Calculated properties

formula	symmetry	theory	result
Pb2(BO3)I	P321	DFT (r2SCAN)	formation enthalpy -1.7 eV/atom
TcTi3	Immm, no. 71	DFT (r2SCAN)	computed band gap Eg 0.0 eV